Computed values

vacancy-ordered double perovskite cesium hexabromotellurate(IV) | HSE06@PBE | theoretical smallest direct gap 2.945 eV